clean a-InGaZnO$_{4}$ slab, surface O atom (bonded to Ga, and to Si of the adsorbate; 0.2 Å below the adsorbate-free surface's top heavy atom) beside reacted SiCl4 (split into Cl3Si (on O and Zn) and Cl (on Ga)), coverage 0.86 per nm² by HSE06 ΔSCF on r2SCAN+rVV10 geometries (remark: its lab check passed, but had no case like this; one small patch, and a learned potential made the glass; other products may be lower) → O 1s BE (vs. E$_{vac}$ of the adsorbate-free surface, one-point calibration to experiment) 537.40 eV, O 1s BE shift from the substrate signal 1.35 eV
free pair of neutral germanium and strontium atoms, lowest electronic state found, spin-unrestricted by scalar-relativistic r2SCAN → net number of unpaired electrons at 1.3 Å 0.00, net number of unpaired electrons at 1.4 Å 0.00, net number of unpaired electrons at 1.5 Å 0.00, net number of unpaired electrons at 1.6 Å 0.00, net number of unpaired electrons at 1.8 Å 0.00, net number of unpaired electrons at 2 Å 0.00
t-phase Hf$_{0.5}$Zr$_{0.5}$O$_{2}$ (space group P42/nmc), clamped to the polar phase's (101) plane at -3% biaxial strain, in its own lowest orientation, one quasi-random Hf16Zr16O64 cell by HSE06 on r2SCAN+rVV10 geometries (remark: not checked against measurements) → theoretical E$_{gap}$ 5.95 eV
Ni(CO)$_{4}$/NiSi(111) adsorption system (Ni/Si-terminated, precovered with 5.2 Si atoms nm⁻²), 1.16 nm² cell by rev-vdW-DF2 (remark: this method missed its lab check on clean surfaces; the surface itself rearranges; an adsorbed state may be short-lived) → adsorbate binding energy (negative = attractive) -0.48 eV, E$_{ads}$ − E$_{ads}$(clean surface), positive if weaker 0.67 eV